Calculated properties

PBEsol ΔSCF on r2SCAN+rVV10 geometries predicts that a Ga atom (in CH5GaN; bonded to N and C, and to 2 N of the surface) of the adsorbed product of the step N-GaMe2* + NH3 → N-GaMe(NH2)* + CH4 (earlier: GaMe3 binds at N-H and loses Me as CH4) on GaN(10-10) surface with every topmost Ga capped by one NH2 and every topmost N by one H (coverage 1.01 per nm²) (remark: its lab check passed, but had no case like this; the product may have lower forms) has a Ga 2p3/2 binding energy shift relative to the substrate peak of 0.11 eV.
PBEsol ΔSCF on r2SCAN+rVV10 geometries predicts that a surface Ga atom (bonded to 4 O, and to O of the adsorbate; 2.2 Å below the adsorbate-free surface's top heavy atom) beside the adsorbed product of the step O-HfCl3* + H2O → O-HfCl2(OH)* + HCl (earlier: HfCl4 binds at O-H and loses Cl as HCl) on non-crystalline InGaZnO4 carrying 6.9 OH per nm² of surface (coverage 0.86 per nm²) (remark: its lab check passed, but had no case like this; one small patch, and a learned potential made the glass; the surface is metastable, as it has a lower form; the product may have lower forms) has a Ga 2p3/2 binding energy shift relative to the substrate peak of 0.23 eV.
PBEsol ΔSCF on r2SCAN+rVV10 geometries gives a Ga atom (in C2H6Ga; bonded to 2 C, and to 2 O of the surface) of the adsorbed product of the step O-H* + GaMe3 → O-GaMe2* + CH4 on OH-terminated anatase TiO2(001) (4.7 terminal OH nm⁻²) (coverage 0.78 per nm²) (remark: not checked against measurements; the real surface's full reconstruction is left out; the product may have lower forms) a Ga 2p3/2 core-level shift with respect to Ga bound to 3 C in gaseous Ga(CH3)3 of -0.96 eV.
PBEsol ΔSCF on r2SCAN+rVV10 geometries predicts that a surface Ga atom (bonded to 5 O, and to F of the adsorbate; 1.6 Å below the adsorbate-free surface's top heavy atom) beside reacted NF3 (split into NO (with O from the slab, with no bond to the surface) and 3 × F (on Ga)) on bare β-Ga2O3(010) (coverage 0.73 per nm²) (remark: its lab check passed, but had no case like this; the surface is metastable, as it has a lower form; other products may be lower) has a Ga 2p3/2 binding energy shift relative to the substrate peak of 0.49 eV.
HSE06 ΔSCF on r2SCAN+rVV10 geometries predicts that a Ga atom (in C2H6Ga; bonded to 2 C, and to O of the surface) of reacted GaMe3 (split into C2H6Ga (on O) and C2H6 (with CH3 from the slab, with no bond to the surface)) on α-cristobalite SiO2(101) with 4.9 OCH3 per nm² (coverage 0.61 per nm²) (remark: not checked against measurements; other products may be lower) has a Ga 2p3/2 core-level shift with respect to Ga bound to 3 C in gaseous Ga(CH3)3 of -1.22 eV.
HSE06 ΔSCF on r2SCAN+rVV10 geometries predicts that a Ga atom (bonded to 3 C, and to As of the surface) of intact adsorbed GaEt3 on bare GaAs(110) surface (coverage 0.74 per nm²) (remark: not checked against measurements; at best metastable, as a reacted form is lower) has a Ga 2p3/2 core-level binding-energy shift relative to Ga bonded to 3 C in gaseous GaEt3 of -1.95 eV.